Simulation summary

Compound, Case, Theory, Remark, Result
amorphous In-Ga oxide (In:Ga = 2:1), "O atom (bonded to 3 In and 1 Ga; 3.78 Å from the defect) at an O vacancy (charge +2; the missing O was bonded to 2 In and 1 Ga; nearest metals Ga at 2.0 Å, In at 2.3 Å, In at 2.5 Å, Ga at 2.7 Å and In at 3.0 Å)", LAK on r2SCAN geometries, such values missed their lab check; a learned potential made the glass, NQCC C_Q for ¹⁷O -2.48 MHz
gaseous CoCp(chd), "name: (1,3-cyclohexadiene)(cyclopentadienyl)cobalt", binary-encounter-Bethe (BEB) theory on Hartree-Fock orbitals with an ωB97M-V threshold, not checked against measurements; its ionization threshold is unsure, total EI cross section (8 eV) 0.154 Å²; total EI cross section (10 eV) 0.890 Å²; total EI cross section (12 eV) 2.10 Å²; total EI cross section (15 eV) 4.43 Å²; total EI cross section (20 eV) 9.49 Å²; total EI cross section (30 eV) 17.5 Å²